With r²SCAN+rVV10, we obtain for Hg3P2 (space group No. 166) a V/N of 27 Å³/atom.